Simulation summary

1. BaCuAg (Amm2): rVV10 (remark: doubtful: it includes the strain energy of another functional's geometry) E_mix (ref. BaAg2 and BaCu2, both P6/mmm) 14.41 meV per atom